{"compound": "zinc-blende boron arsenide", "system": "P(i) diffusion, path: the lowest for long-range travel, charge +1", "method": "r²SCAN", "remark": "a rival form or path lies close; not checked against measurements", "energy barrier to migration with the cell volume changed hydrostatically by -1.5% [eV]": 1.373, "energy barrier to migration with the cell volume changed hydrostatically by +1.5% [eV]": 1.509, "minimum hopping barrier among orientations at ε_biaxial = +2% in the (001) plane [eV]": 1.689, "migration energy at -1% strain under uniaxial stress along [110], most favorable orientation [eV]": 1.414, "migration energy at +1% strain under uniaxial stress along [110], most favorable orientation [eV]": 1.404}
{"compound": "rutile SnO2", "space_group": "P42/mnm", "system": "Au migration by the interstitial mechanism, path: the lowest for long-range travel along one line, charge +3", "method": "r²SCAN", "remark": "not checked against measurements", "energy barrier to migration with the cell volume changed hydrostatically by -1.5% [eV]": 0.797, "energy barrier to migration with the cell volume changed hydrostatically by +1.5% [eV]": 0.797, "diffusion barrier at -2% equibiaxial strain in the (001) plane [eV]": 0.867, "diffusion barrier at +2% equibiaxial strain in the (001) plane [eV]": 0.717, "migration energy at -1% strain under uniaxial stress along [100], most favorable orientation [eV]": 0.836, "migration energy at +1% strain under uniaxial stress along [100], most favorable orientation [eV]": 0.823}
{"compound": "rhombohedral perovskite lanthanum aluminate", "system": "Cr(i) diffusion, path: the lowest for long-range travel, charge +2", "method": "r²SCAN", "remark": "rough, as the host's stress is far from linear; a rival form or path lies close; the supercell may bias an open shell's anisotropy; not checked against measurements", "energy barrier to migration with the cell volume changed hydrostatically by -1.5% [eV]": 2.136, "energy barrier to migration with the cell volume changed hydrostatically by +1.5% [eV]": 1.944, "diffusion barrier at +2% equibiaxial strain in the (001) plane [eV]": 1.533}
{"compound": "rock-salt zirconium nitride", "space_group": "Fm-3m, #225", "system": "Nb–vacancy pair moving on the Zr sublattice, path: the lowest for long-range travel", "method": "PBEsol", "remark": "a rival form or path lies close; not checked against measurements", "energy barrier to migration with the cell volume changed hydrostatically by -1.5% [eV]": 4.665, "energy barrier to migration with the cell volume changed hydrostatically by +1.5% [eV]": 4.276, "minimum hopping barrier among orientations at ε_biaxial = -2% in the (001) plane [eV]": 4.611, "minimum hopping barrier among orientations at ε_biaxial = +2% in the (001) plane [eV]": 3.771, "migration energy at -1% strain under uniaxial stress along [100], most favorable orientation [eV]": 4.415, "migration energy at +1% strain under uniaxial stress along [100], most favorable orientation [eV]": 4.315}